DFT results

crystal, space group, case, method, remark, result
AlCu2IrSc4, R-3m, "zirconium dopant on a scandium site (next to 3 Al, 4 Cu, 1 Ir and 6 Sc), 1 of 16 replaced", DFT-PBEsol, -, DOS near EF (about ±0.4 eV) 0.627 states/eV per atom
NTi3Zn2, P4132, "neutral titanium vacancy defect, supercell of 24 atoms", DFT-HSE06, -, DOS near EF (about ±0.4 eV) 0.611 states/eV per atom
CoGa4Ir2, R-3m, -, DFT-r2SCAN, -, DOS near EF (about ±0.4 eV) 0.527 states/eV per atom
Co3La3Sb, P63/m, "germanium dopant on an antimony site, 1 of 4 replaced", HSE12s, doubtful: the cell isn't fully relaxed, DOS near EF (about ±0.4 eV) 0.604 states/eV per atom; spin polarization near the Fermi level 3.20 %; total spin moment ms of the cell 17.43 Bohr magnetons; maximum site-projected spin moment 2.399 Bohr magnetons
Mn5Si3, P63/mcm, -, HSEsol, -, DOS near EF (about ±0.4 eV) 0.314 states/eV per atom
Au2NiSc3, P-3m1, "platinum dopant on a gold site (site 3 of 3), 25% Pt-doped", DFT-HSE06, -, DOS near EF (about ±0.4 eV) 0.531 states/eV per atom
PdTl2, I4/mcm, "cadmium dopant on a palladium site, 1 of 8 replaced", BEEF-vdW, -, DOS near EF (about ±0.4 eV) 0.441 states/eV per atom
rutile-type IrO2, -, -, DFT-PBEsol, -, DOS near EF (about ±0.4 eV) 0.471 states/eV per atom
Au2MgSc3, Pmc21, "indium dopant on a magnesium site, 1 of 4 replaced", HSEsol, -, DOS near EF (about ±0.4 eV) 0.436 states/eV per atom
CoNiPt2Se8, P1, -, DFT-HSE06, -, DOS near EF (about ±0.4 eV) 0.158 states/eV per atom
Ag8Cu2Mn, C2/m, -, DFT-HSE06, -, DOS near EF (about ±0.4 eV) 0.240 states/eV per atom; spin polarization near the Fermi level -6.43 %; maximum site-projected spin moment 4.554 Bohr magnetons
beta-W-type InNb3, -, "silver dopant on an indium site, 1 of 8 replaced", DFT-HSE06, -, DOS near EF (about ±0.4 eV) 0.974 states/eV per atom
FeSi2Zr2, C2/m, -, DFT-PBEsol, -, DOS near EF (about ±0.4 eV) 0.629 states/eV per atom
Ge3Hf3Ta2, P63/mcm, "arsenic dopant on a germanium site, 1 of 12 replaced", DFT-HSE06, -, DOS near EF (about ±0.4 eV) 0.430 states/eV per atom
MoS3TaTe, Pm, -, r2SCAN+rVV10, -, DOS near EF (about ±0.4 eV) 0.324 states/eV per atom
Ca2In9La, P4/mmm, "mercury dopant on an indium site (site 4 of 4), 1 of 18 replaced", vdW-DF-C09, -, DOS near EF (about ±0.4 eV) 0.506 states/eV per atom